First-principles data

| Compound | Symmetry | Case | Theory | Remark | ΔHf [eV per atom] |
|---|---|---|---|---|---|
| BaTi2O5 | Pnma | - | DFT (r2SCAN) | - | -3.4 |
| orthorhombic La2O5Ti | - | - | DFT (r2SCAN) | - | -3.7 |
| AlNi2O4 | Fd-3m, No. 227 | - | r2SCAN+U | - | -1.9 |
| NbS4Ta | Pm, No. 6 | - | r2SCAN+rVV10 | - | -1.2 |
| SnNbS2 | P63/mmc | - | DFT (r2SCAN) | - | -1.0 |
| Co2Fe0.75Ta0.25Ga | Fm-3m, No. 225 | randomly substituted solid solution | DFT (r2SCAN) | - | -0.3 |
| MgSeO3·2H2O | P21/c, No. 14 | - | DFT (r2SCAN) | - | -1.4 |
| CaCoSi | P4/nmm, No. 129 | - | r2SCAN+rVV10 | - | -0.5 |
| PdSO3 | C2/m | - | r2SCAN+rVV10 | - | -0.9 |
| Pb0.857Cd0.143Se | Fm-3m, No. 225 | randomly substituted solid solution | r2SCAN+rVV10 | - | -0.7 |
| La6Ni2Pd | Immm, No. 71 | - | DFT (r2SCAN) | - | -0.3 |
| beta-barium metaphosphate | - | - | DFT (r2SCAN) | - | -2.7 |
| O5Ti4 | I4/m, No. 87 | - | r2SCAN+U | - | -2.9 |
| As3Sr2Zn2 | C2/m, No. 12 | - | DFT (r2SCAN) | - | -1.0 |
| Ag1.8Cu0.2ZnSnS4 | I-42m | random alloy | DFT (r2SCAN) | - | -0.5 |
| N3Sc4 | R-3m, No. 166 | - | DFT (r2SCAN) | - | -1.9 |
| Ga0.733Au0.267Sb | F-43m, No. 216 | randomly substituted solid solution | r2SCAN+rVV10 | Its Au was calculated without spin, though such an ion may have a moment. In our three tests the state with spin was the lower, so these values may be a wrong state's | -0.1 |
| Mo0.25Sn0.75O2 | P42/mnm, No. 136 | randomly substituted solid solution | r2SCAN+U | - | -2.0 |
| MnO8TaV2 | Cmmm, No. 65 | - | DFT (r2SCAN) | - | -2.6 |
| AgScP2S6 | P-31c | - | r2SCAN+rVV10 | - | -0.8 |
| AgAlSe4Zn2 | I-42m, No. 121 | - | DFT (r2SCAN) | - | -0.8 |
| BiHgSb | I4mm, No. 107 | - | r2SCAN+rVV10 | - | 0.1 |
| LaV0.25Cr0.75O3 | Pnma, No. 62 | randomly substituted solid solution | r2SCAN+U | - | -3.2 |
| Bi2GeS4 | R-3m | - | r2SCAN+rVV10 | - | -0.3 |
| Cu2S3Zr | P21/m, No. 11 | - | r2SCAN+rVV10 | - | -0.9 |
| Sc0.35In0.65NbO4 | P2/c, No. 13 | randomly substituted solid solution | DFT (r2SCAN) | - | -2.8 |
| Co0.746Al0.254 | Fm-3m, No. 225 | randomly substituted solid solution | DFT (r2SCAN) | - | -0.1 |
| Y3Ga0.75Al0.25C | Pm-3m, No. 221 | randomly substituted solid solution | DFT (r2SCAN) | - | -0.6 |
| InAlAs (In fraction 0.111) | F-43m, No. 216 | randomly substituted solid solution | r2SCAN+rVV10 | - | -0.6 |
| GdTi0.25Sc0.75O3 | Pnma, No. 62 | randomly substituted solid solution | r2SCAN+U | - | -3.8 |
| Hf2Ni5P3 | Cmc21, No. 36 | - | DFT (r2SCAN) | - | -0.8 |
| Cl6INb3Te | P3m1, No. 156 | - | r2SCAN+rVV10 | - | -1.4 |